Computed values

formula & space group & method & E_f [eV per atom] \\
\hline
Cr2NiB2 & Immm & RPA@r²SCAN & -0.35 \\